Computed values

compound; case; theory; remark; stable charge state at the a-Al2O3 VBM [e]; charge state of lowest formation energy at the conduction band minimum of amorphous Al2O3 [e]
O vacancy with 2 added H atoms near the amorphous Al2O3/amorphous SiO2 interface; within non-crystalline Al2O3, 2.6 Å from interface no. 1; DFT (r2SCAN); "one site in one model; shallow levels aren't counted; the passivant doesn't stay bonded at the defect; includes a wider rearrangement of the stack"; 4; 0.00